DFT results

Ca2CuZn3Al4 (P-4m2) | r2SCAN | perceptual lightness L*: 78 | CIE a*: -2 | CIE b*: -2 | chroma in the CIE L*a*b* colour space: 3
tin sulfide (Sn<sub>3</sub>S) (Pmm2) | r2SCAN+rVV10 | perceptual lightness L*: 80 | CIE a*: 1 | CIE b*: -2 | chroma in the CIE L*a*b* colour space: 2
Y-Au-Zn compound YAuZn (P6<sub>3</sub>/mmc) | r2SCAN | perceptual lightness L*: 81 | CIE a*: -5 | CIE b*: 15 | chroma in the CIE L*a*b* colour space: 16
copper germanide (Cu<sub>3</sub>Ge) (Pm-3m) | r2SCAN | perceptual lightness L*: 89 | CIE a*: 3 | CIE b*: 30 | chroma in the CIE L*a*b* colour space: 30
Ag2Zn3Al4 (P3m1) | r2SCAN | perceptual lightness L*: 96 | CIE a*: 0.00 | CIE b*: 0.00 | chroma in the CIE L*a*b* colour space: 0.00
ordered La<sub>3</sub>PTe<sub>0.5</sub>S<sub>1.5</sub> (C2/m) | r2SCAN+rVV10 | perceptual lightness L*: 46 | CIE a*: -10 | CIE b*: -18 | chroma in the CIE L*a*b* colour space: 20
La-Mg-Zn compound La<sub>6</sub>Mg<sub>5</sub>Zn (Cmmm) | r2SCAN | perceptual lightness L*: 82 | CIE a*: 2 | CIE b*: 0.00 | chroma in the CIE L*a*b* colour space: 2
Pt5Ga (Cmmm) | r2SCAN | perceptual lightness L*: 85 | CIE a*: -1 | CIE b*: 2 | chroma in the CIE L*a*b* colour space: 2
copper silicide (Cu<sub>8</sub>Si) (I4/mmm) | r2SCAN | perceptual lightness L*: 86 | CIE a*: 5 | CIE b*: 14 | chroma in the CIE L*a*b* colour space: 15
lanthanum copper aluminum silicide (LaCu<sub>2</sub>Al<sub>4</sub>Si) (Pmm2) | r2SCAN | perceptual lightness L*: 80 | CIE a*: -1 | CIE b*: -2 | chroma in the CIE L*a*b* colour space: 3
Pt-Ag-Au compound PtAg<sub>4</sub>Au<sub>3</sub> (C2/m) | r2SCAN | perceptual lightness L*: 83 | CIE a*: 2 | CIE b*: 9 | chroma in the CIE L*a*b* colour space: 9
1T-CrS<sub>2</sub> | r2SCAN+rVV10 | perceptual lightness L*: 62 | CIE a*: 2 | CIE b*: -4 | chroma in the CIE L*a*b* colour space: 4
Y<sub>8</sub>SiTe<sub>4</sub>S<sub>3</sub> (R-3m) | r2SCAN+rVV10 | perceptual lightness L*: 64 | CIE a*: 5 | CIE b*: 6 | chroma in the CIE L*a*b* colour space: 8
platinum copper boride (Pt<sub>6</sub>Cu<sub>2</sub>B) (Fm-3m) | r2SCAN | perceptual lightness L*: 84 | CIE a*: 2 | CIE b*: 6 | chroma in the CIE L*a*b* colour space: 7
yttrium palladium germanide (Y<sub>3</sub>Pd<sub>4</sub>Ge<sub>4</sub>) (Immm) | r2SCAN | perceptual lightness L*: 73 | CIE a*: 1 | CIE b*: 0.00 | chroma in the CIE L*a*b* colour space: 1
Sb<sub>2</sub>Se (P-3m1) | r2SCAN+rVV10 | perceptual lightness L*: 82 | CIE a*: -1 | CIE b*: -2 | chroma in the CIE L*a*b* colour space: 2